First-principles data

compound & space group & case & theory & calculated band gap [eV] \\
\hline
SrIr2Si2 & - & (100)-oriented film, roughly 8 angstroms thick, using the ordered phase's crystallographic axes, outermost iridium atoms replaced by nickel & HISS & 0.00 \\
CsLi3Ta2Nb2S12 & C2/m & - & PBE0 & 0.90 \\